La6Ag5Sn (space group No. 71) by r²SCAN => ΔEf -0.36 eV/atom
ZrPdAu4 (space group C2/m) by r²SCAN => interband part of Im ε(ω) at a photon energy of 3 eV 19, interband part of Im ε(ω) at a photon energy of 5 eV 9.4
MgCuAgAl (space group No. 216) by r²SCAN => calculated Eg 0.00 eV
magnesium germanium diphosphide (MgGeP2) (space group No. 122) by r²SCAN => energy separation ΔE to the next valence band 0.15 eV
Sc2Zn2Al (space group No. 127) by r²SCAN => Sc 3d projected DOS at the Fermi level (states/eV per Sc atom) 1.04, Zn 3d projected DOS at the Fermi level (states/eV per Zn atom) 0.017, Al 3p projected DOS at the Fermi level (states/eV per Al atom) 0.41
CaNi2Sn3 (space group No. 12) by r²SCAN => average Bader charge of Ca 1.40 e, average Bader charge of Ni -0.56 e, average Bader charge of Sn -0.09 e
zinc tin trioxide (ZnSnO3) (space group No. 62) by r²SCAN => conduction-band effective mass along b 0.21 m0, electron effective mass along the a axis 0.22 m0, electron effective mass along c 0.22 m0
Dy3NTe3 (space group P21/c) by r2SCAN+rVV10 => Te 5p electron count per atom (filled states) 4.6, occupied Te 5p band center relative to the valence band maximum -2.19 eV
GdLu7O12 (space group No. 24) by r²SCAN => μ_0M_s 0.29 T
CsSr2PaO5 (space group Immm) by r²SCAN => CBM effective mass 12.00 m0
Ca3Bi2O (space group No. 63) by HSE => bandgap calculated with spin–orbit coupling (SOC) 0.00 eV
tin(IV) sulfide (SnS2) (space group No. 227) by r2SCAN+SOC => valence-band spin splitting 0.00 meV, valence-band linear Rashba/Dresselhaus spin-splitting coefficient 0.00 eV Å, conduction-band split-off energy 0.007 eV, magnitude of the conduction-band spin splitting 0.00 meV, spin-splitting coefficient α for conduction electrons 0.00 eV Å
Mg3Au3Ga8 (space group No. 71) by r²SCAN => DOS at EF 0.19 per eV per atom
K4Ru2H7P4O18 (space group No. 14) by r²SCAN => K 3p electron count per atom (filled states) 6.0, occupied K 3p band center relative to the valence band maximum -13.35 eV, Ru 4d electron count per atom (filled states) 6.4, occupied Ru 4d band center relative to the valence band maximum -2.95 eV, H 1s electron count per atom (filled states) 0.4, occupied H 1s band center relative to the valence band maximum -9.36 eV
K2PdCl2F4 (space group I4/mmm) by HSE => calculated direct gap Eg^dir 2.86 eV, bandgap calculated with spin–orbit coupling (SOC) 2.80 eV
CoNiSi4 (space group No. 123) by r²SCAN => zz component of the Co electric-field-gradient tensor in its principal axis system 0.37 ×10²¹ V/m², asymmetry parameter η of the Co EFG tensor 0.00, abs(CQ) for Co 3.71 MHz, highest Co NQR frequency 0.795 MHz, zz component of the Si electric-field-gradient tensor in its principal axis system -1.14 ×10²¹ V/m², asymmetry parameter η of the Si EFG tensor 0.94